Computed values

r²SCAN gives an O atom (neighbours Zn at 1.95 Å (which has 4 O), Zn at 2.12 Å (5 O), In at 2.16 Å (5 O), In at 2.17 Å (5 O); 3.87 Å from the defect) at interstitial H (charge -1; as H on metal; nearest metals Zn at 1.6 Å, In at 2.0 Å, Zn at 2.3 Å, Zn at 2.8 Å and In at 3.3 Å) in amorphous In-Zn oxide (In:Zn = 1:2) (remark: not checked against measurements; a learned potential made the glass; usually not the lowest form at this charge; without the cell's charged background, about 0.2 eV higher per unit of positive charge; with the core hole its sign may differ) an O 1s binding energy shift without final-state effects, relative to the O average in the defect-free film of -0.23 eV and an O 1s binding energy shift without final-state effects, relative to the same atom in the absence of the defect of -0.59 eV.
HSE gives the N_O defect in amorphous Ga2O3 (at an O site originally bonded to Ga at 1.83 Å, Ga at 1.93 Å, Ga at 1.95 Å) (remark: a learned potential made the glass; not checked against measurements, and a related check on crystals missed; a single hole may be bound too weakly; one site in one model) a charge-state transition level (+/0) under the CBM of 1.41 eV, a charge-state transition level (0/-) under the CBM of 1.84 eV, a charge-state transition level (+/0) referenced to the VBM of 2.26 eV and a charge-state transition level (0/-) referenced to the VBM of 1.82 eV.
DFT-LDA gives AlN (wurtzite), Mg content 4.17% and Zr content 4.17% of cation sites (stress-free, one quasi-random Al44Mg2Zr2N48 cell, single domain) (remark: not checked against measurements) a piezoelectric stress coefficient e33 of 1.88 C m⁻², a piezoelectric stress coefficient e31 of -0.70 C m⁻², a piezoelectric stress coefficient e15 of -0.36 C m⁻² and a piezoelectric modulus e31,f of a laterally clamped film of -1.39 C m⁻².
PBEsol on r2SCAN+rVV10 geometries predicts that a free-standing (100) film of 6 cation layers cut from polar orthorhombic (Pca21) HfO2 (polar axis c, 1×2 cell, bare, doped with 1 Ti for Hf per 51 Å² cell, dopants in the outermost cation layer) (remark: not checked against measurements) has a dopant solution energy (rutile TiO2 consumed, monoclinic HfO2 formed) of -0.805 eV per Ti and a vacuum-level step change ΔΔE_vac (doped minus undoped, dopant side minus opposite side) of 0.74 eV.